## Ti3Ru on amorphous HfO2
r2SCAN with HSE06 band edges results
remark: a learned potential made the glass; doubtful
hole barrier: 4.263 eV

## amorphous Nb0.8Sr0.2O1.6N0.4/GaN interface
r2SCAN with hybrid band edges results
remark: a learned potential made the glass
hole barrier: 0.16 eV

## crystalline Ag3Ni on amorphous Al2O3 with 4.5 O/nm² between them
r2SCAN with HSE06 band edges results
remark: a learned potential made the glass; doubtful
hole barrier: 2.637 eV

## Sb3Fe on amorphous SiO2
r2SCAN with HSE06 band edges results
remark: a learned potential made the glass; doubtful
hole barrier: 4.826 eV